Simulation summary

reaction Rh(C2H4)2(Cp)* → Rh(C2H4)(Cp)* + C2H4* on Rh(111) precovered with 5.7 NH per nm², supercell area of 1.57 nm² | RPBE//rev-vdW-DF2 (remark: the reactant is unbound in this method, so this means little) | activation energy from the adsorbed reactant: 1.53 eV
the reaction Ru(acac)* → Ru* + acac* on Ru(0001), acac: acetylacetonate | harmonic transition-state theory on optB88-vdW//rev-vdW-DF2 (remark: the same calculation in rev-vdW-DF2 missed its lab check on barriers) | log10(kf/s⁻¹) at 200 °C: 5.5 | log10(kf/s⁻¹) at 300 °C: 6.6 | log10(kf/s⁻¹) at 400 °C: 7.4 | log10 of the reverse rate coefficient in s⁻¹ per surface site at 300 °C, for unit coverages of the reacting species: 7.7
one Cd atom on free-standing graphene with a trivacancy, where it lands | r2SCAN+rVV10 | atoms-in-molecules (AIM) charge on Cd: 0.91 e | Hirshfeld atomic spin moment, Cd: 0.00 Bohr magnetons | net spin magnetization: 0 Bohr magnetons | r_min(Cd–C): 2.12 Å
gas-phase reaction NCl2 → NCl + Cl | ωB97M-V//PBE0-D3(BJ) (remark: not checked against measurements) | bond dissociation enthalpy (BDE) at 298 K: 193.1 kJ mol⁻¹ | reaction Gibbs free energy at 298 K and 1 bar: 158 kJ mol⁻¹ | reaction Gibbs free energy at 500 K and 1 bar: 134 kJ mol⁻¹ | reaction Gibbs free energy at 700 K and 1 bar: 110 kJ mol⁻¹
V_O near an interface of HfO2/SiO2/Si(001), 2.2 Å from the lower Si(001) interface (interface 4) into the amorphous SiO2, bonded to 2 Si atoms | HSE06 (remark: one site in one model; one charge is only metastable; this method missed its lab check; includes rebonding) | mass-weighted distortion ΔQ (+1/0): 11.8 amu^½ Å
vacancy-compensated Ca-doped Pca2₁ HfO2, Ca on 3.12% of cation sites and vacancies on 1.56% of O sites, Hf31CaO63 SQS (one configuration), (111) film, in-plane strain 0% biaxial, single domain, long axis labelled 1, polarization axis labelled 3 with its sense taken from the fluorite parent | r2SCAN+rVV10 | clamped-ion term e33^(0): 0.58 C/m2 | e33^int: -1.88 C/m2 | clamped-ion C33: 444 GPa
aqueous reaction Si(NH2)3-N(SiH3)2 + H2PO4⁻ (Si–N scission, SiN_x cluster model), 3 additional explicit H₂O, etchant at 1 mol L⁻¹, associative reaction path | ωB97M-V/SMD//B3LYP-D4 (remark: this method missed its lab check; probably overstates the barrier, as another protonated group would leave first; ωB97M-V's Si-N barriers are far below those from measured etch rates) | free energy of activation ΔG_act (25 °C, max. rise from reactants or any prior minimum, even off-path): 51.8 kJ mol⁻¹ | log10 k (Eyring, per bond, k in s⁻¹, 25 °C, 1 M etchant): 3.7
H at an interstitial site in amorphous In-Zn oxide (In:Zn = 2:1 at. ratio), N = 168 atoms, sample 3, EF − E_CBM = 0, with respect to ½H2 | HSE06 (relaxed in HSE06) (remark: a learned potential made the glass; not checked against measurements) | E_form (q = +1, most stable site): -1.91 eV | formation energy at the energetically preferred site for net charge -1, taking only the hydride form for the -1 state: 0.86 eV | formation energy of the charge -1 defect at its most stable site as an OH group with two electrons trapped alongside: -0.32 eV